First-principles data

| formula | system | method | remark | result |
|---|---|---|---|---|
| In on Ti's site in amorphous Ti42C17N41 | mean over sites | PBEsol on r2SCAN geometries | not checked against measurements; a learned potential made the glass; some hops differ from the host atom's; sites were chosen for an easy hop of the host's atom | dopant–vacancy pair binding energy, adjacent Ti vacancy, positive if attractive 0.37 eV |
| Ga atom occupying an Ti site in amorphous Ti35Al15N50 | mean of the per-site values | PBEsol on r2SCAN geometries | not checked against measurements; a learned potential made the glass; some hops don't start from their lowest state; only 1 site gave a value; sites were chosen for an easy hop of the host's atom | dopant–vacancy pair binding energy, adjacent Ti vacancy, positive if attractive 0.04 eV; vacancy-mechanism activation energy referenced to Ti self-diffusion, ΔE_m − E_b with E_b positive for attraction -0.48 eV |
| Ag atom occupying an Ti site in amorphous Ti42Si8N50 | mean of the per-site values | DFT (r2SCAN) | not checked against measurements; a learned potential made the glass; only 2 sites gave a value; sites were chosen for an easy hop of the host's atom | dopant–vacancy pair binding energy, adjacent Ti vacancy, positive if attractive -0.33 eV |